First-principles data

Vanadium substituting for aluminum in AlN (aluminum nitride) (total spin moment of 0 μB in the +2 charge state and 1 μB in the +1 charge state) was studied in HSE06, where its charge-state transition level (2+/1+) referenced to the VBM equals 1.34 eV and its charge-state transition level (2+/1+) under the CBM equals 4.25 eV.
The strontium–copper complex (Sr(Hf)–Cu(i)) in baddeleyite-type HfO2 (lowest formation energy configuration for each q) was studied in DD-r2SCAN (remark: not checked against measurements), where its charge-state transition level (0/1-) referenced to the VBM equals 3.50 eV, its ∂(ε(0/-1) − E_VBM)/∂P equals -23 meV/GPa and its rate of change with pressure of E_C − E_T for the (0/-1) level equals 31 meV/GPa.